[r²SCAN] Cd2SnO4 in Pbam, V substituting for Sn, 1 in 4: net spin magnetisation per cell = 1 Bohr magnetons, largest local magnetic moment (spin contribution) = 0.863 Bohr magnetons
[HLE17] In2 N4 Sc1 Y1 in P2/m, neutral v_N center (next to 3 In, 2 Sc and 1 Y), 32-atom cell (remark: doubtful): net spin magnetisation per cell = 0.372 Bohr magnetons, largest local magnetic moment (spin contribution) = 0.038 Bohr magnetons
[revPBE0] K2H2MnOF5 in P21/m, neutral F vacancy (next to 1 H and 1 Mn), 44-atom cell (remark: not the ground state): net spin magnetisation per cell = 17 Bohr magnetons, largest local magnetic moment (spin contribution) = 4.126 Bohr magnetons
[HSE06] Ag2 Ni1 O2 Se2 Sr2 in I4/mmm, neutral v_Ag center, 36-atom cell (remark: doubtful: the run may have ended in a false, metastable or unconverged electronic or spin state): net spin magnetisation per cell = 2.085 Bohr magnetons, largest local magnetic moment (spin contribution) = 1.667 Bohr magnetons
[GGA-PBEsol] F6 Ni1 Sn1 in R-3, Pt_Sn center, 1 in 4: net spin magnetisation per cell = 8 Bohr magnetons, largest local magnetic moment (spin contribution) = 1.688 Bohr magnetons
[r²SCAN] Cl6 In1 Na3 in R-3, Se_Cl center, 1 in 18: net spin magnetisation per cell = 1 Bohr magnetons, largest local magnetic moment (spin contribution) = 0.535 Bohr magnetons
[GGA-PBEsol] CsO4Br in I41/amd, neutral Br vacancy, 24-atom cell (remark: doubtful: the cell isn't fully relaxed): net spin magnetisation per cell = 3 Bohr magnetons, largest local magnetic moment (spin contribution) = 0.494 Bohr magnetons
[r²SCAN] stannite copper zinc germanium sulfide, Ni_Zn center, 1 in 4 (remark: doubtful: the moment doesn't fit the electron count, so bands are partly filled on this k-mesh): net spin magnetisation per cell = 1.333 Bohr magnetons, largest local magnetic moment (spin contribution) = 0.982 Bohr magnetons